According to r2SCAN+SOC, ordered Ta₀.₂₅Nb₀.₇₅Mo (space group Pmmm) (under uniaxial strain of -0.8% in the [010] direction) has a calculated band gap of 0.00 eV. According to HSE06, ReGe (space group P2₁3) (fixed ReSi cell) has a calculated band gap of 0.00 eV.